With ωB97M-V/SMD//B3LYP-D4, we obtain for acid hydrolysis of the Si–O bond in the SiO2 cluster model Si(OH)3-OSi(OH)3 by aqueous H3O⁺ (4 additional explicit water molecules, 1 M etchant, associative mechanism) (remark: this method missed its lab check; the change with temperature is unreliable; probably too high, as the hydronium must stay beside the bond) a Gibbs energy barrier at 80 °C (largest rise from the reactants or any minimum reached first) of 93.1 kJ/mol, a log10 of the Eyring rate per bond in s⁻¹ (80 °C, 1 mol/L of etchant) of -0.9, a Gibbs energy barrier at 160 °C (largest rise from the reactants or any minimum reached first) of 110.8 kJ/mol and a log10 of the Eyring rate per bond in s⁻¹ (160 °C, 1 mol/L of etchant) of -0.4. With rev-vdW-DF2, we obtain for the Hf(NH2)Cl3* fragmentation step giving HfCl3* + NH2* on a HfN(100) slab with an Hf/N mixed termination (remark: this method puts whole depositions too far uphill; the program warned about an electronic state) a reaction energy (each species adsorbed separately) of 1.43 eV. Calculations on Ag on Al's site in TiAl3 (I4/mmm) (the lowest of the inequivalent sites, rich limits set by the pure elements or spontaneous vacancies, ignoring other compounds) with RPBE on r2SCAN geometries (remark: not checked against measurements) yield a solution energy (Ti-rich, Ag from bulk Ag) of 0.48 eV and a solution energy (Al-rich, Ag from bulk Ag) of 1.00 eV. With ωB97X-D3(BJ), we obtain for the TS for the gas-phase reaction of C6H5NH2 with Si(NH2)(OSiH3)3 to give NH3 and Si(OSiH3)3(NHC6H5) (singlet path; second reactant: a molecular model of an amino group on oxide; surface modeled: silicon oxynitride) a Si-N distance (forming bond) of 1.92 Å and a Si-N Mayer bond order (forming bond) of 0.77.